Task: estimate the DFT (r2SCAN) result for SrPdSi [P213].
Answer: intraband plasma frequency Ωp 2.6 eV, rms Fermi velocity 0.54 ×10⁶ m/s, electron–phonon coupling-weighted log-average phonon energy ħω_log 16 meV, ħω̄_2 23 meV, electron-phonon coupling constant λ times mean square phonon energy 88 meV² and λ-weighted median phonon energy 16 meV

Q: What does DFT (r2SCAN) give for LaOs2Si2 [I4/mmm]?
A: The intraband plasma frequency Ωp is 4.2 eV, the rms Fermi velocity is 0.55 ×10⁶ m/s, the electron–phonon coupling-weighted log-average phonon energy ħω_log is 17 meV, the ħω̄_2 is 24 meV, the electron-phonon coupling constant λ times mean square phonon energy is 160 meV² and the λ-weighted median phonon energy is 15 meV.

Task: estimate the PBEsol with spin–orbit coupling result for L12-ordered CuAu3.
Answer: intraband plasma frequency Ωp 6.4 eV, rms Fermi velocity 0.88 ×10⁶ m/s, electron–phonon coupling-weighted log-average phonon energy ħω_log 8.8 meV, ħω̄_2 11 meV, electron-phonon coupling constant λ times mean square phonon energy 26 meV² and λ-weighted median phonon energy 10 meV

Task: estimate the DFT (r2SCAN) result for D019 MoIr3.
Answer: Drude plasma frequency in the a direction 5.5 eV and ωp (E ∥ c) 5.7 eV

Q: What does DFT (r2SCAN) give for half-Heusler NiZnSb?
A: The intraband plasma frequency Ωp is 6.8 eV, the rms Fermi velocity is 0.91 ×10⁶ m/s, the sum of the spin-up and spin-down DOS at the Fermi energy is 0.36 per eV per atom, the total e–ph coupling constant is 0.32, the transport EPC parameter is 0.31 and the phonon energy at which the cumulative transport electron-phonon coupling reaches half its total is 16 meV.

Q: What does DFT (r2SCAN) give for Sc3As2Se [Immm]?
A: The intraband plasma frequency Ωp is 4.1 eV, the rms Fermi velocity is 0.66 ×10⁶ m/s, the sum of the spin-up and spin-down DOS at the Fermi energy is 0.30 per eV per atom, the total e–ph coupling constant is 0.21, the transport EPC parameter is 0.26 and the phonon energy at which the cumulative transport electron-phonon coupling reaches half its total is 25 meV.

Task: estimate the DFT (r2SCAN) result for Mg5PdAg4 [P4/mmm].
Answer: Drude plasma frequency in the a direction 8.1 eV and ωp (E ∥ c) 7.7 eV

Q: What does DFT (r2SCAN) give for Nb3Si2 [P4/mbm]?
A: The Drude plasma frequency in the a direction is 4.5 eV and the ωp (E ∥ c) is 3.0 eV.